the reaction 1/2 [NiCl2]2(g) + 5/4 Si2H6(g) → NiSi2(s) + 1/2 SiCl4(g) + 15/4 H2(g) / rev-vdW-DF2 (remark: this method missed its lab check, putting depositions too far uphill) / ΔE_rxn (electronic): -4.04 eV / free energy change of the reaction at 200 °C, 1 bar of each gas: -5.06 eV / free energy change of the reaction at 300 °C, 1 bar of each gas: -5.25 eV / free energy change of the reaction at 400 °C, 1 bar of each gas: -5.44 eV
reaction RuCp2(g) + 5 N2H4(g) → Ru(s) + 10 HCN(g) + 10 H2(g) / optB88-vdW//rev-vdW-DF2 (remark: this method missed its lab check, putting depositions too far uphill) / ΔE_rxn (electronic): 9.58 eV / free energy change of the reaction at 200 °C, 1 bar of each gas: -2.86 eV / free energy change of the reaction at 300 °C, 1 bar of each gas: -4.86 eV / free energy change of the reaction at 400 °C, 1 bar of each gas: -6.90 eV
reaction Ni(EtCp)2(g) + 6 Al(CH3)2Cl(g) → NiAl3(s) + 3 Al(CH3)Cl2(g) + 23/7 cyclo[C(CHCH3)CHCHCHCH](g) + 131/14 H2(g) / RPBE//rev-vdW-DF2 (remark: this method missed its lab check, putting depositions too far uphill) / ΔE_rxn (electronic): 5.32 eV / free energy change of the reaction at 200 °C, 1 bar of each gas: -0.12 eV / free energy change of the reaction at 300 °C, 1 bar of each gas: -0.94 eV / free energy change of the reaction at 400 °C, 1 bar of each gas: -1.77 eV
reaction Rh(acac)(cod)(g) + 3/4 CH3CH2OH(g) → Rh(s) + 7/4 CH2CO(g) + 5 C2H4(g) + CO(g), acac: acetylacetonate, cod: 1,5-cyclooctadiene / RPBE//rev-vdW-DF2 (remark: this method missed its lab check, putting depositions too far uphill) / ΔE_rxn (electronic): 4.65 eV / free energy change of the reaction at 200 °C, 1 bar of each gas: -0.99 eV / free energy change of the reaction at 300 °C, 1 bar of each gas: -2.03 eV / free energy change of the reaction at 400 °C, 1 bar of each gas: -3.06 eV
reaction MoCp(CO)2(NO)(g) + 17/18 O3(g) → Mo(s) + 5/6 CpH(g) + 2 CO2(g) + 5/6 CO(g) + NO(g) / RPBE//rev-vdW-DF2 (remark: this method missed its lab check, putting depositions too far uphill) / ΔE_rxn (electronic): -4.76 eV / free energy change of the reaction at 200 °C, 1 bar of each gas: -6.63 eV / free energy change of the reaction at 300 °C, 1 bar of each gas: -7.00 eV / free energy change of the reaction at 400 °C, 1 bar of each gas: -7.37 eV
reaction 7/3 Al3Sc(s) + Al(C2H5)3(g) → 2 Al4C3(s) + 7/3 ScH2(s) + 31/6 H2(g) / rev-vdW-DF2 (remark: this method missed its lab check, putting depositions too far uphill) / ΔE_rxn (electronic): -1.56 eV / free energy change of the reaction at 200 °C, 1 bar of each gas: -4.49 eV / free energy change of the reaction at 300 °C, 1 bar of each gas: -4.79 eV / free energy change of the reaction at 400 °C, 1 bar of each gas: -5.09 eV
reaction Ti(CH3CH(CH3)O)4(g) + 3 Al(CH3CH(CH2)CH3)3(g) → Al3Ti(s) + 9 CH3C(CH2)CH3(g) + 4 CH3C(CH3)O(g) + 13/2 H2(g) / r2SCAN+rVV10//rev-vdW-DF2 (remark: this method missed its lab check, putting depositions too far uphill) / ΔE_rxn (electronic): 13.10 eV / free energy change of the reaction at 200 °C, 1 bar of each gas: 0.07 eV / free energy change of the reaction at 300 °C, 1 bar of each gas: -2.23 eV / free energy change of the reaction at 400 °C, 1 bar of each gas: -4.53 eV
reaction Ta(CH3O)5(g) + 2 SiH2I2(g) → TaSi2(s) + 5 CO(g) + 15/2 H2(g) + 4 HI(g) / rev-vdW-DF2 (remark: this method missed its lab check, putting depositions too far uphill) / ΔE_rxn (electronic): 12.63 eV / free energy change of the reaction at 200 °C, 1 bar of each gas: 2.39 eV / free energy change of the reaction at 300 °C, 1 bar of each gas: 0.68 eV / free energy change of the reaction at 400 °C, 1 bar of each gas: -1.04 eV
reaction 5/4 Mo3Si(s) + MoF5(g) → 19/4 Mo(s) + 5/4 SiF4(g) / rev-vdW-DF2 (remark: this method missed its lab check, putting depositions too far uphill) / ΔE_rxn (electronic): -4.02 eV / free energy change of the reaction at 200 °C, 1 bar of each gas: -3.92 eV / free energy change of the reaction at 300 °C, 1 bar of each gas: -3.90 eV / free energy change of the reaction at 400 °C, 1 bar of each gas: -3.89 eV
reaction TiSi2(s) + SiCl4(g) → 3 Si(s) + TiCl4(g) / RPBE//rev-vdW-DF2 (remark: this method missed its lab check, putting depositions too far uphill) / ΔE_rxn (electronic): -0.36 eV / free energy change of the reaction at 200 °C, 1 bar of each gas: -0.43 eV / free energy change of the reaction at 300 °C, 1 bar of each gas: -0.45 eV / free energy change of the reaction at 400 °C, 1 bar of each gas: -0.47 eV
reaction 2 Ru(chd)(CO)3(g) + 9 SiH2Cl2(g) → Ru2Si3(s) + 2 C6H6(g) + 6 SiHCl3(g) + 6 CO(g) + 8 H2(g), chd: 1,3-cyclohexadiene / rev-vdW-DF2 (remark: this method missed its lab check, putting depositions too far uphill) / ΔE_rxn (electronic): 1.41 eV / free energy change of the reaction at 200 °C, 1 bar of each gas: -5.89 eV / free energy change of the reaction at 300 °C, 1 bar of each gas: -7.20 eV / free energy change of the reaction at 400 °C, 1 bar of each gas: -8.51 eV
reaction 1/2 [IrCl3]2(g) + 1/2 B2H6(g) → Ir(s) + BCl3(g) + 3/2 H2(g) / rev-vdW-DF2 (remark: this method missed its lab check, putting depositions too far uphill) / ΔE_rxn (electronic): -3.30 eV / free energy change of the reaction at 200 °C, 1 bar of each gas: -4.31 eV / free energy change of the reaction at 300 °C, 1 bar of each gas: -4.48 eV / free energy change of the reaction at 400 °C, 1 bar of each gas: -4.65 eV
the reaction 3/2 RhSi(s) + Rh(C2H4)2Cp(g) → 1/2 Rh5Si3(s) + 23/4 C(s) + 13/4 CH4(g) / rev-vdW-DF2 (remark: this method missed its lab check, putting depositions too far uphill) / ΔE_rxn (electronic): -5.26 eV / free energy change of the reaction at 200 °C, 1 bar of each gas: -6.59 eV / free energy change of the reaction at 300 °C, 1 bar of each gas: -6.85 eV / free energy change of the reaction at 400 °C, 1 bar of each gas: -7.08 eV
the reaction NiSi(s) + SiH4(g) → NiSi2(s) + 2 H2(g) / r2SCAN+rVV10//rev-vdW-DF2 (remark: not checked against measurements) / ΔE_rxn (electronic): -0.29 eV / free energy change of the reaction at 200 °C, 1 bar of each gas: -0.81 eV / free energy change of the reaction at 300 °C, 1 bar of each gas: -0.91 eV / free energy change of the reaction at 400 °C, 1 bar of each gas: -1.01 eV
reaction WOCl4(g) + 5/3 Si3H8(g) → WSi2(s) + 2 SiCl2(g) + SiO(g) + 20/3 H2(g) / optB88-vdW//rev-vdW-DF2 (remark: this method missed its lab check, putting depositions too far uphill) / ΔE_rxn (electronic): 1.18 eV / free energy change of the reaction at 200 °C, 1 bar of each gas: -3.05 eV / free energy change of the reaction at 300 °C, 1 bar of each gas: -3.84 eV / free energy change of the reaction at 400 °C, 1 bar of each gas: -4.64 eV
reaction Mo((CH3)3CN)2(N(CH3)2)2(g) + 4 Si2Cl6(g) → MoSi2(s) + 6 SiCl4(g) + 2 CH3C(CH2)CH3(g) + 4 HCN(g) + 5 H2(g) / RPBE//rev-vdW-DF2 (remark: this method missed its lab check, putting depositions too far uphill) / ΔE_rxn (electronic): 5.32 eV / free energy change of the reaction at 200 °C, 1 bar of each gas: -4.02 eV / free energy change of the reaction at 300 °C, 1 bar of each gas: -5.63 eV / free energy change of the reaction at 400 °C, 1 bar of each gas: -7.24 eV
reaction Co(Me-amd)2(g) + Al(CH3)3(g) → CoAl(s) + 2 CH3CN(g) + 5/2 C2H4(g) + 2 HCN(g) + 9/2 H2(g), Me-amd: N,N'-dimethylacetamidinate / RPBE//rev-vdW-DF2 (remark: this method missed its lab check, putting depositions too far uphill) / ΔE_rxn (electronic): 3.97 eV / free energy change of the reaction at 200 °C, 1 bar of each gas: -2.75 eV / free energy change of the reaction at 300 °C, 1 bar of each gas: -3.90 eV / free energy change of the reaction at 400 °C, 1 bar of each gas: -5.05 eV
reaction 3 RhF6(g) + 17 SiH3Cl(g) → Rh3Si4(s) + 9/2 SiF4(g) + 17/2 SiCl2(g) + 51/2 H2(g) / rev-vdW-DF2 (remark: this method missed its lab check, putting depositions too far uphill) / ΔE_rxn (electronic): -39.54 eV / free energy change of the reaction at 200 °C, 1 bar of each gas: -50.74 eV / free energy change of the reaction at 300 °C, 1 bar of each gas: -52.83 eV / free energy change of the reaction at 400 °C, 1 bar of each gas: -54.95 eV
the reaction Pt(acac)2(g) + 2 SiH3Cl(g) → PtSi(s) + 2 CH3C(O)CHCCH2(g) + SiCl2(g) + 2 H2(g) + 2 H2O(g), acac: acetylacetonate / optB88-vdW//rev-vdW-DF2 (remark: this method missed its lab check, putting depositions too far uphill) / ΔE_rxn (electronic): 2.35 eV / free energy change of the reaction at 200 °C, 1 bar of each gas: -0.98 eV / free energy change of the reaction at 300 °C, 1 bar of each gas: -1.62 eV / free energy change of the reaction at 400 °C, 1 bar of each gas: -2.26 eV
the reaction Co(CH2CHCH2)(CO)3(g) + Si2H6(g) → CoSi2(s) + CH3CHCH2(g) + 3 CO(g) + 5/2 H2(g) / optB88-vdW//rev-vdW-DF2 (remark: this method missed its lab check, putting depositions too far uphill) / ΔE_rxn (electronic): 0.36 eV / free energy change of the reaction at 200 °C, 1 bar of each gas: -2.52 eV / free energy change of the reaction at 300 °C, 1 bar of each gas: -3.07 eV / free energy change of the reaction at 400 °C, 1 bar of each gas: -3.62 eV
reaction 3 Mo(PF3)6(g) + SiH4(g) → Mo3Si(s) + 18 PF3(g) + 2 H2(g) / r2SCAN+rVV10//rev-vdW-DF2 (remark: this method missed its lab check, putting depositions too far uphill) / ΔE_rxn (electronic): 11.56 eV / free energy change of the reaction at 200 °C, 1 bar of each gas: -2.13 eV / free energy change of the reaction at 300 °C, 1 bar of each gas: -4.70 eV / free energy change of the reaction at 400 °C, 1 bar of each gas: -7.23 eV
reaction Al(C2H5)3(g) → 1/4 Al4C3(s) + 3/2 C(s) + 15/4 CH4(g) / RPBE//rev-vdW-DF2 (remark: this method missed its lab check, putting depositions too far uphill) / ΔE_rxn (electronic): -2.22 eV / free energy change of the reaction at 200 °C, 1 bar of each gas: -3.72 eV / free energy change of the reaction at 300 °C, 1 bar of each gas: -3.99 eV / free energy change of the reaction at 400 °C, 1 bar of each gas: -4.25 eV
reaction 2 RhH(PF3)4(g) + 9 Al(CH3)3(g) + 7/2 H2(g) → Rh2Al9(s) + 8 PF3(g) + 18 CH3(g) + 9 CH4(g) / rev-vdW-DF2 (remark: this method missed its lab check, putting depositions too far uphill) / ΔE_rxn (electronic): 24.46 eV / free energy change of the reaction at 200 °C, 1 bar of each gas: 10.70 eV / free energy change of the reaction at 300 °C, 1 bar of each gas: 8.10 eV / free energy change of the reaction at 400 °C, 1 bar of each gas: 5.58 eV
reaction Ti(CH3)Cl3(g) + Al(CH3)3(g) → TiAl(s) + 1/2 C2H6(g) + 3 CH3Cl(g) / r2SCAN+rVV10//rev-vdW-DF2 (remark: this method missed its lab check, putting depositions too far uphill) / ΔE_rxn (electronic): 3.29 eV / free energy change of the reaction at 200 °C, 1 bar of each gas: 2.91 eV / free energy change of the reaction at 300 °C, 1 bar of each gas: 2.81 eV / free energy change of the reaction at 400 °C, 1 bar of each gas: 2.72 eV